| Crystal | Space group | System | Functional | Remark | Result |
|---|---|---|---|---|---|
| Al1 Ga1 Pb1 Se4 | #125 | - | optB88-vdW | - | volume 28 Å³/atom |
| C1 Ge3 Si2 | #44 | - | DFT-r2SCAN | - | bulk modulus 103 GPa |
| Cr1 Fe1 Mn2 Ta2 | #12 | - | EV93 | doubtful | density of states within about 0.2 eV of the Fermi level 0.971 states/eV per atom; spin polarisation near the Fermi level 5.22 %; largest spin moment on one atom 1.693 μB |
| Ge2 La1 Mn2 N1 | #65 | +2% equibiaxial strain in (001) | DFT-PBEsol | - | density of states within about 0.4 eV of the Fermi level 0.663 states/eV per atom; highest zone-centre vibration of the computed cell 484.8 cm⁻¹; largest spin moment on one atom 2.215 μB; energy relative to the unstrained cell 9.585 meV/atom; mean in-plane stress, positive in tension 5.065 GPa |